{"formula": "monoclinic SrFeBP2O8(OH)2", "sg": "C2/c", "xc": "r2SCAN+U", "average iron spin moment with its induced spin polarisation included [μ_B]": 5}
{"formula": "hexagonal TiRhGa", "sg": "P6_3/mmc", "xc": "r2SCAN meta-GGA", "remark": "With all its spins parallel, the crystal lies 12 meV per spin above this order in r2SCAN, which is far more than in the model. So its spins don't follow the model, and none of these values can be relied on", "average titanium spin moment with its induced spin polarisation included [μ_B]": 0.38}
{"formula": "monoclinic K2AgF4", "sg": "P2_1/c", "xc": "r2SCAN meta-GGA", "average silver spin moment with its induced spin polarisation included [μ_B]": 1}
{"formula": "monoclinic SrCo(PO4)2", "sg": "C2/m", "xc": "r2SCAN+U", "average cobalt spin moment with its induced spin polarisation included [μ_B]": 1}